carbon diselenide [P4₂/mnm], +1.5% shear strain between [110] and [001] by LAK -> electron effective mass 1.24 mₑ
GaCoF₆ [R3̄], +0.75% uniaxial strain along [0001] by DFT-r2SCAN -> mean transverse strain ε_trans -0.390 %
NiPtBi₃ [P2₁/m], +0.75% uniaxial strain along [001] by DFT-PBEsol -> density of states within about 0.2 eV of the Fermi energy 0.503 states/eV per atom, energy difference ΔE with respect to the unstrained lattice 0.128 meV/atom, uniaxial tensile stress (negative in compression) 0.387 GPa
C₁₄H₂₀CuF₁₂N₂O₂ [P2/c] by HSE06+D3(BJ) -> magnetization M 0.02 μ_B/atom
Ru₅CoNi₂ [I4/mmm] by PET-OMat-S (machine-learned potential) -> lowest zone-center optical phonon frequency (negative if imaginary) 72.88 cm-1
Ti2Co3Ag2 [R3m] by MACE-MPA-0 (machine-learned potential) -> volume 14.6 A^3/atom
Cs₃SO₄F [I4/mcm] by DFT-r2SCAN -> electron effective mass 0.42 mₑ
BaVCoP₂ [I4̄m2], at 3 GPa by DFT-r2SCAN -> change in cell volume -3.436 %